monoclinic HfO2(-111) with hydroxyl coverages of 2.3 OH/nm² (terminal) and 2.3 OH/nm² (bridging), reaction O-H* + O-ZnEt* → (O)2Zn* + C2H6 (later ligand exchange; following O-H* + ZnEt2 → O-ZnEt* + C2H6; the grafted Zn is bonded to one O and one OH of the surface), 1.31 nm² simulation cell | r2SCAN+rVV10 | Bader atomic charge Q(O) of the reacting atom in the transition-state structure: -1.25 e | Bader atomic charge Q(H) of the reacting atom in the transition-state structure: 0.41 e | Bader atomic charge Q(Zn) of the reacting atom in the transition-state structure: 1.23 e | Bader atomic charge Q(C) of the reacting atom in the transition-state structure: -0.37 e
amorphous In-Zn-O with In:Zn = 1:2, In atom (with a share of the trapped electrons; neighbours O at 2.24, 2.32, 2.48 and 2.54 Å; H at 2.06 Å; nearest metal In at 2.82 Å; 2.06 Å from the defect) at an O vacancy holding one H (charge -1; as H on metal; the missing O was bonded to 1 In and 2 Zn; nearest metals Zn at 1.8 Å, Zn at 2.0 Å, In at 2.2 Å, In at 3.2 Å and Zn at 3.3 Å) | r2SCAN meta-GGA (remark: such values missed their lab check, which had only other elements; a learned potential made the glass; it may ionize in a larger cell; metals trap two of the electrons, and in HSE06 such forms are almost never as stable as charge +1) | nuclear quadrupole interaction constant C_Q(¹¹⁵In): -263 MHz | EFG asymmetry parameter η: 0.79
AlClI* → AlCl* + I* on Al/Ni-terminated NiAl(110) | r2SCAN+rVV10//rev-vdW-DF2 (remark: the same calculation in rev-vdW-DF2 missed its lab check) | ETS − EIS, with the adsorbed reactant as initial state: 0.19 eV
methylated amorphous SiO2 with 2.8 Si-CH3/nm² and 1.4 OH/nm² (model of SiOCH), reaction O-H* + Si2Cl6 → O-Si(SiCl3)Cl2* + HCl at a full inhibitor layer of (dimethylamino)trimethylsilane (bound by SiMe3(NMe2) + H* → SiC3H9* + C2H7N; 0.7 per nm²), surface cell area 1.45 nm², p = 10 Pa | transition-state theory on r2SCAN+rVV10 (remark: not checked against measurements; one patch of a glass that a learned potential made; the slab may have a lower form; with estimated vibrations) | Arrhenius activation energy for reaction from the adsorbed state (400 °C): 1.32 eV | base-10 logarithm of the Arrhenius A factor for reaction from the adsorbed precursor state in s⁻¹ at 400 °C: 11.6 | log10 of the first-order rate constant for reaction of the adsorbed species, in s⁻¹, at 400 °C: 1.6 | log10 kr (reverse reaction, kr in s⁻¹) at 400 °C: 2.4 | Arrhenius-form activation energy for release of the gaseous product from the surface at 400 °C: 0.24 eV | log10 of the attempt frequency for desorption of the volatile product in s⁻¹ at 400 °C: 14.4